Calculated properties

- Cu₂ZnGeTe₄ [I4̄2m, #121]: DFT (PBEsol) shear modulus 24 GPa, Young's modulus 64 GPa
- BaMg₄Pd [Pmma, #51]: DFT (r2SCAN) calculated band gap 0.00 eV
- PuVSi₃ [P6₃/mmc, #194]: DFT (r2SCAN) bulk modulus 121 GPa
- MnFeAs [P-62m]: r2SCAN, from the Fermi surface mean plasma frequency 2.15 eV
- CuIn3Se5 [P1]: Boltzmann equation in the hybrid HSE06 share of the lattice thermal conductivity that is tunnelling between modes at 300 K by the Boltzmann equation in HSE06 3.33 %, ratio of the best direction's lattice thermal conductivity to the worst's at 300 K by the Boltzmann equation in HSE06 1.52, lattice thermal conductivity in its worst direction at 300 K by the Boltzmann equation in HSE06 2.19 W/(m K), mean width of the phonons, as a share of their frequency, at 300 K by the Boltzmann equation in HSE06 2.57 %, mean lattice thermal conductivity in HSE06 at 300 K 2.78 W/(m K)
- chalcopyrite ZnGeSb2 [I-42d]: HSEsol energy of formation -0.04 eV per atom
- (010)-oriented Y₂Co₃Al₉ surface [Cmcm, #63], nonmagnetic calculation: DFT (r2SCAN) work function 3.35 eV
- CdP₂ (cadmium diphosphide) [P6₃/mmc, #194]: r2SCAN's bands fitted to HSE06's (with spin-orbit coupling) band gap of the bands used, in HSE06 with spin-orbit coupling, negative for an overlap -0.53 eV